DFT-PBEsol predicts that PbRu3O8 (C2/m, no. 12) (-1% [001] uniaxial strain) has a cell volume per atom of 11.3 Å^3/atom.